Within r²SCAN, VCrMn [P4mm] is found to have a volume-normalized absorption cross section of a small nanosphere in water (400–700 nm) of 9.8 μm²/μm³ and a volume-normalized absorption cross section of a small nanosphere in water (700–1350 nm) of 3.9 μm²/μm³.
NaLuCl4 [Pbcn] was studied in r2SCAN + SOC, where its Eg (r2SCAN+SOC) equals 5.51 eV.
Within r2SCAN+rVV10, Rb6PbCl8 [R-3] is found to have an average QTAIM atomic volume of Rb of 27.4 Å^3, an average QTAIM atomic volume of Pb of 23.6 Å^3 and an average QTAIM atomic volume of Cl of 35.6 Å^3.
Within HSE, Na6InCl8 [Fm-3m] is found to have a calculated band gap Eg of 0.9 eV.
Within r2SCAN+rVV10, Y4In3Te8 [C2/m] is found to have an average QTAIM atomic volume of Y of 17.1 Å^3, an average QTAIM atomic volume of In of 24.4 Å^3 and an average QTAIM atomic volume of Te of 43.7 Å^3.
SmPS4 [I41/acd] was studied in r²SCAN, where its average QTAIM atomic volume of Sm equals 18.0 Å^3, its average QTAIM atomic volume of P equals 9.9 Å^3 and its average QTAIM atomic volume of S equals 28.5 Å^3.
Within r²SCAN, Nb2W3Mo2 [C2/m] is found to have an imaginary dielectric function ε2 (interband only) at 0.5 eV of 45, an imaginary dielectric function ε2 (interband only) at 0.75 eV of 33, an imaginary dielectric function ε2 (interband only) at 1 eV of 37, an imaginary dielectric function ε2 (interband only) at 1.25 eV of 35, an imaginary dielectric function ε2 (interband only) at 1.5 eV of 30 and an imaginary dielectric function ε2 (interband only) at 2 eV of 25.
Within r2SCAN+rVV10, Mn2Se3 [R-3m] is found to have a reflectance at 450 nm of 28 %, a reflectance at 550 nm of 36 %, a reflectance at 633 nm of 44 % and a reflectance at 650 nm of 44 %.
Fr2SbF8 [C2/m] was studied in r²SCAN, where its net spin moment μS from a spin-orbit calculation equals 0.99 μB per formula unit.
Within r²SCAN, Sc5S6 [C2/m] is found to have a VLT (10 nm film) of 88 %, a spectral width of the hyperbolic regime of 0.00 eV and an average imaginary part of the interband relative permittivity (800–2500 nm) of 9.2.
Pd5Au2Bi [I4/mmm] was studied in r²SCAN, where its volume-normalized absorption cross section of a small nanosphere in water (400–700 nm) equals 18 μm²/μm³ and its volume-normalized absorption cross section of a small nanosphere in water (700–1350 nm) equals 3.7 μm²/μm³.
FrPaB2O6 [Pmn2_1] was studied in r²SCAN, where its VB1–VB2 splitting equals 0.00 eV.
Zr3Zn2In [P4/mmm] was studied in r²SCAN, where its elastic stiffness constant C11 equals 134 GPa, its elastic stiffness constant C12 equals 80.7 GPa, its elastic stiffness constant C13 equals 99.8 GPa, its elastic stiffness constant C33 equals 126 GPa, its elastic stiffness constant C44 equals 77.1 GPa and its elastic stiffness constant C66 equals 51.4 GPa.
Within r2SCAN+rVV10, ZnMnIn4S8 [Cm] is found to have a band gap pressure coefficient of 36.2 meV/GPa, a calculated slope of Eg versus the natural logarithm of volume of -1.57 eV, a calculated hydrostatic deformation potential of the lowest direct gap (dE/d ln V) of -1.57 eV, a volume scaling exponent of the magnetic moment of 0.07 and an incompressibility K of 43.4 GPa.
MgPtGe [Pnma] was studied in r²SCAN, where its formation energy from the elements equals -0.6 eV/atom.
ScWN3 [R3c] was studied in r²SCAN, where its zz component of the Sc electric-field-gradient tensor in its principal axis system equals 2.03 ×10²¹ V/m², its quadrupole asymmetry parameter for scandium equals 0.00, its Sc quadrupolar coupling constant CQ (absolute value) equals 10.8 MHz, its highest pure quadrupole resonance frequency of scandium equals 2.31 MHz, its zz component of the W electric-field-gradient tensor in its principal axis system equals 15.0 ×10²¹ V/m² and its quadrupole asymmetry parameter for tungsten equals 0.00.